crystal, case, method, remark, result
"aqueous GaF2(H2O)-OGa(OH)2(H2O) + H2O2 reaction (Ga–O cleaved, etchant O–O bond preserved, Ga2O3 cluster model)", "3 additional explicit H₂O, etchant at 1 mol L⁻¹, path starting with binding of the new group at the metal center", ωB97M-V/SMD//B3LYP-D4, "this method missed its lab check; the metal has fewer neighbors than in many solids, so may react far more easily than its film; the metal may hold too few waters; ωB97M-V's barriers on metals are below measured ones; forms with a further bridge, which can be much lower, were left out", gas-phase electronic contribution to the activation free energy at 25 °C 17.3 kJ mol⁻¹; contribution of implicit solvation to the free energy of activation at 25 °C 22.5 kJ mol⁻¹; ZPE contribution to ΔG‡ at 25 °C -0.8 kJ mol⁻¹; thermal enthalpy term in the activation free energy at 25 °C -3.8 kJ mol⁻¹; −TΔS‡ at 25 °C 8.6 kJ mol⁻¹
the aqueous cleavage of the Ga-P bond of Ga(OH)2(H2O)-PH2 (a cluster model of GaP) by H3PO4, "1 further explicit water, etchant at 1 mol/L, a path on which the metal first binds the new group", ωB97M-V/SMD//B3LYP-D4, "this method missed its lab check; the metal has fewer neighbors than in many solids, so may react far more easily than its film; the metal may hold too few waters; ωB97M-V's barriers on metals are below measured ones", gas-phase electronic contribution to the activation free energy at 25 °C 9.7 kJ mol⁻¹; contribution of implicit solvation to the free energy of activation at 25 °C 71.4 kJ mol⁻¹; ZPE contribution to ΔG‡ at 25 °C -17.0 kJ mol⁻¹; thermal enthalpy term in the activation free energy at 25 °C 0.0 kJ mol⁻¹; −TΔS‡ at 25 °C -0.6 kJ mol⁻¹
Si-Cl bond cleavage in Si(SiH3)3-Cl (cluster model of halogen-etched Si) by aqueous OH⁻, "6 additional explicit water molecules, 1 M etchant, direct pathway without adduct formation", ωB97M-V/SMD//B3LYP-D4, "this method missed its lab check; rough, as its top isn't a saddle", gas-phase electronic contribution to the activation free energy at 25 °C -39.1 kJ mol⁻¹; contribution of implicit solvation to the free energy of activation at 25 °C 14.8 kJ mol⁻¹; ZPE contribution to ΔG‡ at 25 °C 2.6 kJ mol⁻¹; thermal enthalpy term in the activation free energy at 25 °C 2.6 kJ mol⁻¹; −TΔS‡ at 25 °C 47.6 kJ mol⁻¹
wet chemical oxidation of the In-As bond in InAs (cluster model In(OH)2(H2O)-AsH2) by aqueous H2O2, "stepwise oxidation, etchant concentration 1 mol/L, no extra explicit H2O", ωB97M-V/SMD//B3LYP-D4, "this method missed its lab check; B3LYP-D4 and ωB97M-V disagree, so the saddle may be misplaced; probably too high, as this functional overestimates saddles with a long O-O bond; the metal has fewer neighbors than in many solids, so may react far more easily than its film; the metal may hold too few waters; ωB97M-V's barriers on metals are below measured ones", gas-phase electronic contribution to the activation free energy at 25 °C 93.6 kJ mol⁻¹; contribution of implicit solvation to the free energy of activation at 25 °C 1.6 kJ mol⁻¹; ZPE contribution to ΔG‡ at 25 °C -3.8 kJ mol⁻¹; thermal enthalpy term in the activation free energy at 25 °C 3.3 kJ mol⁻¹; −TΔS‡ at 25 °C 33.2 kJ mol⁻¹
aqueous cleavage of the Si-N bond of SiF3-N(SiH3)2 (a cluster model of silicon nitride) by acetic acid, "1 M etchant, 3 more waters treated explicitly, associative channel", ωB97M-V/SMD//B3LYP-D4, this method missed its lab check; another of the molecules may react from a side branch more easily; ωB97M-V's Si-N barriers are far below those from measured etch rates, gas-phase electronic contribution to the activation free energy at 25 °C 21.2 kJ mol⁻¹; contribution of implicit solvation to the free energy of activation at 25 °C -34.5 kJ mol⁻¹; ZPE contribution to ΔG‡ at 25 °C -1.4 kJ mol⁻¹; thermal enthalpy term in the activation free energy at 25 °C -4.2 kJ mol⁻¹; −TΔS‡ at 25 °C 66.1 kJ mol⁻¹
aqueous cleavage of the Si-O bond of Si(C(CH3)3)(OH)2-OSiH3 (a cluster model of a low-k film or a silane's monolayer) by acid hydrolysis with H3O⁺, "1 M etchant, 3 more waters treated explicitly, associative channel", ωB97M-V/SMD//B3LYP-D4, "this method missed its lab check; probably too high, as the hydronium must stay beside the bond", gas-phase electronic contribution to the activation free energy at 25 °C -9.8 kJ mol⁻¹; contribution of implicit solvation to the free energy of activation at 25 °C 37.6 kJ mol⁻¹; ZPE contribution to ΔG‡ at 25 °C 12.9 kJ mol⁻¹; thermal enthalpy term in the activation free energy at 25 °C -6.4 kJ mol⁻¹; −TΔS‡ at 25 °C 68.6 kJ mol⁻¹
the aqueous oxidation of the Si-As bond of SiF3-AsH2 (a cluster model of arsenic-doped silicon) by HO2⁻, "3 further explicit waters, etchant at 1 mol/L, multistep oxidation", ωB97M-V/SMD//B3LYP-D4, this method missed its lab check, gas-phase electronic contribution to the activation free energy at 25 °C 42.2 kJ mol⁻¹; contribution of implicit solvation to the free energy of activation at 25 °C 13.1 kJ mol⁻¹; ZPE contribution to ΔG‡ at 25 °C -6.4 kJ mol⁻¹; thermal enthalpy term in the activation free energy at 25 °C 0.9 kJ mol⁻¹; −TΔS‡ at 25 °C -2.4 kJ mol⁻¹
"aqueous oxidation of the Si-Si bond of Si(OH)-Si at a corner of a ten-atom cage cut from silicon and capped with H, as on a (111) face (a cluster model of silicon) by H2O2 with F⁻", "3 additional explicit water molecules, 1 M preassociated etchant, stepwise oxidation", ωB97M-V/SMD//B3LYP-D4, this method missed its lab check, gas-phase electronic contribution to the activation free energy at 25 °C -58.8 kJ mol⁻¹; contribution of implicit solvation to the free energy of activation at 25 °C 85.6 kJ mol⁻¹; ZPE contribution to ΔG‡ at 25 °C -4.4 kJ mol⁻¹; thermal enthalpy term in the activation free energy at 25 °C 2.3 kJ mol⁻¹; −TΔS‡ at 25 °C 49.5 kJ mol⁻¹
HF2⁻-mediated Hf–O bond breaking with NH4⁺ participation in the HfO2 model compound Hf(OH)3-OHf(OH)3 in water, "reactants plus 3 explicit H2O, preformed etchant complex conc. 1 M, incoming group attaches to the metal first", ωB97M-V/SMD//B3LYP-D4, "this method missed its lab check; the metal has fewer neighbors than in many solids, so may react far more easily than its film; the metal may hold too few waters; ωB97M-V's barriers on metals are below measured ones; forms with a further bridge, which can be much lower, were left out", gas-phase electronic contribution to the activation free energy at 25 °C 54.0 kJ mol⁻¹; contribution of implicit solvation to the free energy of activation at 25 °C -11.5 kJ mol⁻¹; ZPE contribution to ΔG‡ at 25 °C 2.6 kJ mol⁻¹; thermal enthalpy term in the activation free energy at 25 °C -5.5 kJ mol⁻¹; −TΔS‡ at 25 °C 13.1 kJ mol⁻¹
Si-N cleavage reaction in the SiN_x wet etch by aqueous H3PO4 (model cluster SiF3-NHSiH3), "1 M etchant, 2 more waters treated explicitly, associative channel", ωB97M-V/SMD//B3LYP-D4, "this method missed its lab check; rough, as its top isn't a saddle; ωB97M-V's Si-N barriers are far below those from measured etch rates", gas-phase electronic contribution to the activation free energy at 25 °C 75.6 kJ mol⁻¹; contribution of implicit solvation to the free energy of activation at 25 °C -4.2 kJ mol⁻¹; ZPE contribution to ΔG‡ at 25 °C -15.1 kJ mol⁻¹; thermal enthalpy term in the activation free energy at 25 °C 6.2 kJ mol⁻¹; −TΔS‡ at 25 °C -15.2 kJ mol⁻¹
the aqueous oxidation of the Si-Si bond of SiH3-SiH3 (a cluster model of silicon) by HO2⁻, "1 further explicit water, etchant at 1 mol/L, multistep oxidation", ωB97M-V/SMD//B3LYP-D4, this method missed its lab check; with so few waters the barrier may be far off, gas-phase electronic contribution to the activation free energy at 25 °C -120.7 kJ mol⁻¹; contribution of implicit solvation to the free energy of activation at 25 °C 114.0 kJ mol⁻¹; ZPE contribution to ΔG‡ at 25 °C 3.5 kJ mol⁻¹; thermal enthalpy term in the activation free energy at 25 °C 0.9 kJ mol⁻¹; −TΔS‡ at 25 °C 40.0 kJ mol⁻¹
aqueous cleavage of the Ge-Ge bond of GeH(GeH3)(OH)-GeH3 (a cluster model of germanium) by acid hydrolysis with H3O⁺, "3 additional explicit water molecules, 1 M etchant, direct pathway without adduct formation", ωB97M-V/SMD//B3LYP-D4, "this method missed its lab check; probably too high, as the hydronium must stay beside the bond; ωB97M-V's barriers for Ge and SiGe are far above those from measured etch rates", gas-phase electronic contribution to the activation free energy at 25 °C 169.4 kJ mol⁻¹; contribution of implicit solvation to the free energy of activation at 25 °C -55.8 kJ mol⁻¹; ZPE contribution to ΔG‡ at 25 °C 0.1 kJ mol⁻¹; thermal enthalpy term in the activation free energy at 25 °C -2.2 kJ mol⁻¹; −TΔS‡ at 25 °C 57.3 kJ mol⁻¹
the aqueous cleavage of the Ge-Ge bond of GeH(GeH3)(OH)-GeH3 (a cluster model of germanium) by HF with H3O⁺, "3 further explicit waters, etchant at 1 mol/L, its parts already together, associative path", ωB97M-V/SMD//B3LYP-D4, this method missed its lab check; ωB97M-V's barriers for Ge and SiGe are far above those from measured etch rates, gas-phase electronic contribution to the activation free energy at 25 °C 105.9 kJ mol⁻¹; contribution of implicit solvation to the free energy of activation at 25 °C -27.7 kJ mol⁻¹; ZPE contribution to ΔG‡ at 25 °C 7.3 kJ mol⁻¹; thermal enthalpy term in the activation free energy at 25 °C 2.1 kJ mol⁻¹; −TΔS‡ at 25 °C 51.8 kJ mol⁻¹
"aqueous Si(SiH3)3-H + OH⁻ reaction (Si-H cleavage, Si cluster model)", "1 extra explicit H2O, 1 M etchant, associative mechanism", ωB97M-V/SMD//B3LYP-D4, this method missed its lab check; with so few waters the barrier may be far off, gas-phase electronic contribution to the activation free energy at 25 °C -120.1 kJ mol⁻¹; contribution of implicit solvation to the free energy of activation at 25 °C 127.2 kJ mol⁻¹; ZPE contribution to ΔG‡ at 25 °C 0.5 kJ mol⁻¹; thermal enthalpy term in the activation free energy at 25 °C -0.1 kJ mol⁻¹; −TΔS‡ at 25 °C 42.3 kJ mol⁻¹
the aqueous cleavage of the Si-O bond of Si(CH3)3-OSi(OH)3 (a cluster model of a silylated oxide or low-k film) by H3PO4 with H3O⁺, "3 further explicit waters, etchant at 1 mol/L, its parts already together, direct path with no adduct", ωB97M-V/SMD//B3LYP-D4, this method missed its lab check, gas-phase electronic contribution to the activation free energy at 25 °C -14.4 kJ mol⁻¹; contribution of implicit solvation to the free energy of activation at 25 °C 37.4 kJ mol⁻¹; ZPE contribution to ΔG‡ at 25 °C 16.2 kJ mol⁻¹; thermal enthalpy term in the activation free energy at 25 °C -1.8 kJ mol⁻¹
the aqueous cleavage of the Si-H bond of Si(SiH3)(OH)2-H (a cluster model of silicon) by water (helped by H3PO4), "3 further explicit waters, etchant at 1 mol/L, associative path", ωB97M-V/SMD//B3LYP-D4, this method missed its lab check, gas-phase electronic contribution to the activation free energy at 25 °C -19.0 kJ mol⁻¹; contribution of implicit solvation to the free energy of activation at 25 °C 70.8 kJ mol⁻¹; ZPE contribution to ΔG‡ at 25 °C -9.7 kJ mol⁻¹; thermal enthalpy term in the activation free energy at 25 °C -2.6 kJ mol⁻¹; −TΔS‡ at 25 °C 55.1 kJ mol⁻¹